First-principles data

the gas-phase dissociation ZrCl(OEt) → Zr(OEt) + Cl; CCSD(T)//ωB97X-D3(BJ) (remark: not checked against measurements; a ground state's spin is unsure); dissociation energy at 0 K 4.98 eV
ruthenium interstitial in amorphous ZrB₂, relaxed from the largest voids, mean over sites; PBEsol on r2SCAN geometries (remark: the same calculation in r2SCAN missed its lab check; a learned potential made the glass; some hops end in hardly any well; single hops understate the barrier to diffusion); minimum migration energy for one hop 2.00 eV; E_sol(TS) of the lowest-barrier hop, ref. bulk Ru 1.67 eV
organosilicate glass (SiCOH) with CH2 as a quarter of its bridges (modelled as Si32C16O48H32), one HF molecule, at one cell's lowest site, centred 2.03 Å from the nearest atom of the undisturbed glass, closest contact H to O 1.55 Å; r2SCAN on r2SCAN+rVV10 geometries (remark: not checked against measurements; the glass is a bond-switching model); energy of solution from the gas phase (negative if energetically favourable) -0.45 eV
an isolated pair of neutral Sr atoms, lowest electronic state found, head-on collision, by centre-of-mass energy; scalar-relativistic MP2 (remark: not checked against measurements); minimum internuclear distance at a collision energy of 1000 eV 0.637 Å
3C-SiC, substitutional Ir impurity at the Si site, charge +1, no free-carrier scattering; PBEsol (partly with r2SCAN force constants) + T-matrix and Boltzmann transport (remark: the same calculation in r2SCAN missed its lab check on dopants that give free carriers; the defect's scattering is probably a little low; from a small supercell, whose images affect the defect strongly); κ_lat(300 K) at a defect concentration of 1×10¹⁷ cm⁻³ 478 W/m·K; lattice thermal conductivity (LTC) with 1 × 10^18 defects/cm^3 at T = 300 K 450 W/m·K; kL (300 K, defect conc. 1e19 cm⁻³) 351 W/m·K; lattice contribution to the thermal conductivity at 300 K with 1 × 10²⁰ defects per cm³ 162 W/m·K
the gas-phase ligand exchange Ir(acac)(CO)2 + SiH2I2 → IrI(CO)2 + SiH2IOC(CH3)(CHC(CH3)(O)), acac: acetylacetonate; PBE0-D3(BJ)//ωB97X-D3(BJ) (remark: not checked against measurements); enthalpy of the singlet transition state for step 2 of 2 relative to the separated reactants at 298 K 59.9 kJ mol⁻¹
reaction TeCl(NCO)(g) → TeCl(g) + NCO(g); r2SCAN-D4//ωB97X-D3(BJ) (remark: not checked against measurements); dissociation energy at 0 K 2.39 eV
clean (110) surface of GaAs, reaction SiH4(g) → SiH3* + H* (dissociative adsorption; SiH3 goes to the As atom and H to the Ga atom) at two top atoms that surface each other across a trough (bare Ga and bare As), 1.35 nm² cell; HSE06-D3(BJ)//r2SCAN+rVV10 (remark: r2SCAN+rVV10 missed its lab check on barriers); activation energy from the adsorbed state 0.47 eV; ETS relative to separated reactants 0.01 eV; reverse activation barrier Ea(rev) 0.43 eV; overall reaction barrier, maximum energy rise from any state to a subsequent state 0.47 eV
beta-Ga₂O₃, substitutional Zn impurity at the Ga site, charge +1, spin 1, on the Ga site with 4 O at a mean 1.84 Å, about Cs symmetry, nucleus: Ga with 6 O at 1.93 to 2.09 Å, 3.36 Å from the atom with the most spin, mean of 2 alike; r2SCAN on HSE06 geometries (remark: the isotropic part lacks core polarization; in a test radical the isotropic part was over 25% off the all-electron value); A_iso(⁶⁹Ga) -11.5 MHz; ⁶⁹Ga anisotropic hyperfine parameter b (A∥ = a + 2b) 0.20 MHz
clean Mo(110) surface, Hf atom (in Cl3Hf; bonded to 3 Cl, and to 4 Mo of the surface) of the adsorbed product of the step HfCl4 → HfCl3* + Cl*, coverage 0.89 per nm²; r2SCAN on r2SCAN+rVV10 geometries (remark: the product may have lower forms); ground-state Bader charge of Hf 1.76 e; Bader charge on Hf in the core-hole state, including the charge of the hole 1.30 e; extra electrons in the adsorbate's Bader volumes with the core hole relative to the ground state (overestimate of charge transfer) 1.30
adsorbed Al(C₂H₅)Cl₂ on the Al-terminated γ-TiAl(110) surface; rev-vdW-DF2 (remark: this method missed its lab check); adsorption energy, with more negative values meaning stronger binding -1.80 eV; formation energy referenced to solid Al and gas-phase CH₄, HCl and H₂ -2.56 eV
amorphous In-Ga-Zn-O (In:Ga:Zn = 1:3:2), In atom (with a share of the trapped electrons; neighbours O at 2.27, 2.31, 2.38 and 2.49 Å; nearest metal Ga at 2.88 Å; 3.28 Å from the defect) at an O vacancy holding one H (charge -1; as H on metal; the missing O was bonded to 3 Ga and 1 Zn; nearest metals Ga at 2.0 Å, Ga at 2.2 Å, Ga at 2.4 Å, Zn at 2.4 Å and Ga at 3.0 Å); HSE06 on r2SCAN geometries (remark: such values missed their lab check, which had only other elements; a learned potential made the glass; it may ionize in a larger cell; metals trap two of the electrons, and in HSE06 such forms are almost never as stable as charge +1; includes a lasting rearrangement of the glass; the sign means little, as η is near 1); QCC C_Q for In-115 167 MHz; EFG asymmetry parameter η 0.86
gaseous Ru(OAc)2, name: bis(acetato)ruthenium; ωB97M-V//ωB97X-D3(BJ) (remark: the singlet is spin-contaminated, so the true gap is probably about twice this); Eel(S = 0) − Eel(S = 1) 0.34 eV
breakdown of RhCl(PF₃)₂* into RhCl(PF₃)* and PF₃* on an Rh(111) surface carrying a preadsorbed Si layer of 10.2 atoms per nm², 1.57 nm² cell; RPBE//rev-vdW-DF2 (remark: the surface itself rearranges; only an estimate, as no saddle converged; the clean surface's value is doubtful); coverage-induced shift of the transition-state energy from its clean-surface value, both relative to the gas phase -0.40 eV
the reaction CH3CH* → CH3C* + H* on Si-terminated tetragonal WSi2(112); rev-vdW-DF2; C-H separation at the saddle point for the dissociating bond 1.62 Å; imaginary frequency of the transition state (magnitude, rigid slab) 794 cm⁻¹; transition-state net Bader charge of the adsorbate -1.57 e; ZPE correction to Ea,fwd -0.14 eV
Si-O bond scission in Si(CH₃)₃-OSiH₃ (low-k SiCOH cluster model) by aqueous F⁻ in the presence of NH₄⁺, 3 further explicit waters, etchant at 1 mol/L, its parts already together, associative path; ωB97M-V/SMD//B3LYP-D4 (remark: this method missed its lab check); electronic energy of the reactant complex relative to the isolated reactants -29.4 kJ mol⁻¹; electronic energy of TS1 (Si–F bond formation) relative to the isolated reactants 17.0 kJ mol⁻¹; adduct-intermediate electronic energy measured from the reactants at infinite separation 9.4 kJ mol⁻¹; electronic energy change from the isolated reactants to transition state 2 (Si-O bond dissociation) 19.8 kJ mol⁻¹; electronic energy change from the isolated reactants to the product complex -3.7 kJ mol⁻¹